Simulation summary

formula; symmetry; system; method; remark; result
baddeleyite-type HfO2; -; Ir_Hf, net charge -1 e; r²SCAN; "such values missed their lab check, which had only other elements; the frozen core may make Hf's shifts 10 to 20% too large"; Hf 4f BE(defective) − BE(pristine), initial state only, single atom, higher-valued of 2 kinds of site at 3.8 Å from the defect centre -0.31 eV
HfZrO4; Pc; vacancy of O next to a vacancy of O, polar orthorhombic phase, Hf and Zr in alternate (001) planes, charge +2, on the O site with 2 Hf at 2.04 to 2.13 Å and 1 Zr at 2.17 Å and the O site with 2 Hf at 2.12 to 2.24 Å and 2 Zr at 2.15 to 2.26 Å; r²SCAN; "such values missed their lab check, which had only other elements; the frozen core may make Hf's shifts 10 to 20% too large"; "defect-induced change in the 4f binding energy of one hafnium atom 1.3 Å from the center of the defect (initial-state model, relative to the perfect crystal) 0.44 eV; defect-induced change in the 4f binding energy of one hafnium atom 2.9 Å from the center of the defect (initial-state model, relative to the perfect crystal) 0.22 eV; defect-induced change in the 4f binding energy of one hafnium atom 3.1 Å from the center of the defect (initial-state model, relative to the perfect crystal) 0.04 eV"